According to DFT (r2SCAN), Hf$_{2}$Ru$_{5}$B$_{2}$As (P4/mbm) has a states at the Fermi level per eV per atom of its element (Hf 5d) of 0.27, a states at the Fermi level per eV per atom of its element (Ru 4d) of 0.35, a states at the Fermi level per eV per atom of its element (B 2p) of 0.088, a states at the Fermi level per eV per atom of its element (As 4s) of 0.036 and a states at the Fermi level per eV per atom of its element (As 4p) of 0.085.